First-principles data

orthorhombic V₂AlAs₃ (Amm2) by r2SCAN+rVV10 (remark: the magnetic order is undecided) → largest local moment 1.73 μB, magnetisation μ0M 0.03 T, spin polarization ratio at the Fermi energy (absolute value) 2 %, energy of the lowest non-ferromagnetic order relative to the ferromagnetic state -39 meV per magnetic atom
monoclinic LaRuSiO₅ (C2/c) by HSE → calculated direct gap Eg^dir 2.10 eV, ρ_calc 5.89 g/cm³
Co9B (Cmcm), (061) surface by r²SCAN → work function Φ 4.4 eV
triclinic SrTi₁₁O₂₀ (P1̄) by r2SCAN+U → largest local moment 0.62 μB, magnetisation μ0M 0.00 T
monoclinic NiCr₂S₄ (C2/m) by r²SCAN → E_f -0.9 eV atom⁻¹
NaLiLu2(NO3)8 (P1), start: r²SCAN by GW (G0W0 from r2SCAN) → calculated bandgap energy 8.1 eV
rhombohedral Mn₂Co₄AlSi (R3̄m) by r²SCAN → ρ_calc 7.50 g/cm³, energy relative to competing phases -9 meV per atom, atomization energy per atom 4.64 eV atom⁻¹, density of states at the Fermi level 0.36 per eV per atom
tetragonal Mn₄Pd₃Pt (I4/mmm) by r²SCAN → reaction energy ΔE_rxn for loss of manganese as a solid 0.81 eV per Mn atom